PBEsol gives B20 RuSi a V/N of 12.9 Å³/atom.

r2SCAN predicts that ordered BeZnS0.5Te1.5 [Pmm2] has an average electron effective mass of 0.33 m₀.

r2SCAN+rVV10 predicts that a sodium-for-rubidium substitution in MnRb2Se2 [Ibam] (1 in 12) (remark: not the ground state; doubtful: it includes the strain energy of another functional's geometry) has a substitution energy E_sub of 0.64 eV.

HISS+SOC predicts that I2O4Pb3Te [Amm2] has a calculated lowest direct band-gap energy E_dir of 2.860 eV.

PBEsol predicts that a neutral phosphorus-on-indium antisite (next to 4 As) in As5Ga5In2P2 [Imm2] (28-atom cell, from the pure elements) has an E_form of 1.90 eV.

rVV10 predicts that an isolated sheet of CrO6Pd2 [C2/m] (3 layers) has a net magnetization of 0.22 μ_B/atom.

r2SCAN+D3(BJ)-ATM gives the NTaW (10-10) surface [P31m] (4.5 Å film) a density of states within about 0.2 eV of the Fermi energy of 0.922 states/eV per atom.

AM05 predicts that the O6Pd2Zr (11-20) surface [P-31m] (5.1 Å film) has an ionisation energy of 6.58 eV.

r2SCAN gives InMg3O [Pm-3m] a mass density of 4.127 g/cm³, a mean nearest-neighbour distance of 2.352 Å, a unit-cell edge length a of 4.344 Å and an average distance d_avg from Mg to the 2 nearest atoms of 2.172 Å.

HSE06 gives a neutral cobalt-on-ruthenium antisite in B2CoLaRu [I-4m2] (25-atom cell, from the pure elements) (remark: doubtful: it includes the strain energy of another functional's geometry) an E_form of 0.93 eV.

r2SCAN+D4 gives the ordered LiBr0.5I0.5 (110) surface [I-42d] (4.3 Å film) (remark: doubtful: it includes the strain energy of another functional's geometry) a surface energy per unit area of 0.19 J/m².

PBEsol gives the (100) surface of MgSc2Sn2 [P4/mbm] (3.7 Å film) a surface energy per unit area of 1.23 J/m².

vdW-DF3-opt1 predicts that Sc2Se [Pnma] (remark: doubtful: it includes the strain energy of another functional's geometry) has a ΔEf of -1.10 eV per atom.

HSE06 gives Cu2Ga2Se3Te [C2] a ΔEf of -0.57 eV per atom.

PBEsol gives a neutral bismuth vacancy defect in Al2Bi2O7Sr [R32] (48-atom cell) a calculated E_LUMO − E_HOMO of 0.114 eV.

HSE06 predicts that the Pt6Zn5Zr (010) surface [Cmmm] (12.0 Å film) has a calculated bandgap of 0.00 eV.

optB88-vdW gives the CuMg4Zn (100) surface [I422] (9.8 Å film) a calculated bandgap of 0.00 eV.

HSE06 gives the (001) surface of Mn3Si [Pmmn] (4.2 Å film) (remark: doubtful: the cells may differ in a second way, such as a distortion that only some of them made, so their differences needn't come from the stated change) a net magnetization of 2.73 μ_B/atom.

LDA predicts that a ruthenium-for-tantalum substitution (site 1 of 3) in C2N3Nb2Ta3 [P3m1] (1 in 12) has a density of states within about 0.4 eV of the Fermi energy of 0.346 states/eV per atom.

r2SCAN gives the Ag2GeMgO4 (100) surface [I-4] (10.0 Å film) an ionisation energy of 6.26 eV.

HSE06 predicts that a molybdenum-for-chromium substitution (9-fold site) in B2Cr5P [Fmmm] (1 in 20) (remark: doubtful: it includes the strain energy of another functional's geometry) has a substitution energy E_sub of -0.78 eV.

B1WC gives Bi3SbSe2Te4 [Cm] a calculated bandgap of 1.03 eV.

r2SCAN gives a silver-for-magnesium substitution in F6MgMnRb2 [P4/mmm] (1 in 4) (remark: not the ground state) a total spin moment per cell of 19 μB and a largest on-site spin moment of 4.132 μB.

HSE06+D3(BJ) predicts that a phosphorus-for-selenium substitution in 2H-NbSe2 (1 in 36) (remark: doubtful: the cells may differ in a second way, such as a distortion that only some of them made, so their differences needn't come from the stated change) has a density of states within about 0.4 eV of the Fermi energy of 0.409 states/eV per atom.

PBEsol+DMFT gives C6Cr3Mo2W [P3m1] a largest long-lived d-shell local moment in the paramagnetic state of 0.111 μB and a largest unscreened (instantaneous) d-shell local moment of 1.847 μB.

r2SCAN gives the Ta2W3 (0001) surface [R-3m] (13.9 Å film) a calculated bandgap of 0.00 eV.

HSE06 predicts that the CsHgSe3Y (110) surface [Cmcm] (12.2 Å film) has a calculated bandgap of 2.91 eV. When bulk CsHgSe3Y (orthorhombic, Cmcm) is measured, the optical gap is 2.54 eV (single crystal, (001) face).

PBEsol gives a germanium-for-nitrogen substitution in Ba4BrFN2 [R-3m] (1 in 8) a total spin moment per cell of 1 μB and a largest on-site spin moment of 0.448 μB.

PET-OMAD-S (machine-learned potential) gives the Ag3Al4Zn4 (100) surface [P-1] (4.7 Å film) a surface energy per unit area of 1.05 J/m².

PBEsol predicts that a neutral tellurium vacancy defect in Ag3Te [Pm-3m] (32-atom cell) has a density of states within about 0.4 eV of the Fermi energy of 0.265 states/eV per atom.

HSE06 predicts that a neutral fluorine self-interstitial in BaFO2 [R3m] (32-atom cell, from the pure elements) (remark: doubtful: it includes the strain energy of another functional's geometry) has an E_form of -3.08 eV.

r2SCAN gives Pb6S2Se3Te [P3m1] a unit-cell edge length a of 4.362 Å and a unit-cell edge length c of 21.37 Å.